Simulation summary

triclinic ordered Si1.75Ge1.25N4 (space group P1) by HSE06@PBE → computed maximum gap around the Fermi energy 5.025 eV, computed ε(lowest unoccupied) − ε(highest occupied) 5.025 eV
trigonal PdPtSbI (space group P3m1) by PET-OMAD-S (machine-learned potential) → average volume per atom 21.8 Å^3/atom
monoclinic ordered Hf0.5Ti0.5O2(001) (space group C2/m), 14.5 Å thick film by PBEsol → computed band-gap energy 2.96 eV [experiment: Hf0.5Ti0.5O2 (orthorhombic, Pbcn): optical gap 3.42 eV (film, annealed, indirect allowed transition, XPS Hf:Ti 0.38:0.62, optical absorption)]
dolomite-type BaB2TiO6, neutral boron-site vacancy, 30-atom simulation cell by HSE06 (remark: doubtful) → computed maximum gap around the Fermi energy 1.984 eV